DFT results

With r²SCAN, we obtain for LaTlInBiSe4 (P2/m) a volume of 31.1 Å³ per atom.